silicon (Si), complex of substitutional boron and an interstitial nickel atom, charge -1, C3v symmetry, local vibrational mode: the only one found about its light atoms by PBEsol at r2SCAN's lattice (remark: further local modes may be missing) → harmonic frequency calculated in the 64-atom host supercell with one k-point 723 1/cm
β-Si3N4(0001) with 6.0 Cl and 6.0 NH per nm², band of the antisymmetric Si-N stretch of NH bonded to two Si (mixed with the bend of NH bonded to two Si; motion of the slab's own bonds; 9 modes per cell), slab model with a cell area of 1.5 nm² by rev-vdW-DF2 (remark: such values missed their lab check in r2SCAN+rVV10) → harmonic freq. (intensity-weighted avg.) 942 1/cm
low quartz (silica), complex of carbon replacing silicon and magnesium replacing silicon, charge -2, C1 symmetry, local vibrational mode: the 3rd highest of 4, in a phonon gap by PBEsol at r2SCAN's lattice (remark: its lab check passed, but had no case like this) → harmonic vibrational wavenumber 920 1/cm
diamond(100)-(2×1), with one H on each dimer atom, band of the C-H stretch of CH bonded to three C (mixed with the motion of the slab's own bonds; 16 modes per cell), 1.0 nm² cell by DFT (PBEsol) → harmonic freq. (intensity-weighted avg.) 2957 1/cm